Formula  Case  Method  Remark  Result
amorphous Al2O3 film surface with an areal OH density of 7.2/nm²  reaction [C2H3O2]* + AlMe3 → Me* + [C2H3O2]AlMe2* (AlMe3 = trimethylaluminium) at a full inhibitor layer of acetic acid (bound by AcOH + OH* → C2H3O2* + H2O; 5.4 per nm²), 1.11 nm² surface unit cell  ωB97M-V//r2SCAN+rVV10  not checked against measurements; from a constrained structure, not a true saddle; one patch of a glass that a learned potential made; the reference layer relaxed to a lower form; the slab has a lower form  transition-state energy relative to the separated reactants 0.65 eV; surface reaction barrier starting from the adsorbed state 2.00 eV
amorphous SiO2 with 4.1 OH per nm²  reaction Ru(tmm)(CO)3 → Ru(tmm)(CO)2* + CO (Ru(tmm)(CO)3 = tricarbonyl(trimethylenemethane)ruthenium) at a full inhibitor layer of acetic acid (bound by AcOH + OH* → C2H3O2* + H2O; 3.4 per nm²), 1.45 nm² cell  optB88-vdW//r2SCAN+rVV10  not checked against measurements; from a constrained structure, not a true saddle; one patch of a glass that a learned potential made; the constraint may raise the top; the slab has a lower form  transition-state energy relative to the separated reactants 1.22 eV; surface reaction barrier starting from the adsorbed state 2.02 eV; inhibitor-induced shift in transition-state energy (inhibited minus uninhibited surface, each at its best site) 0.51 eV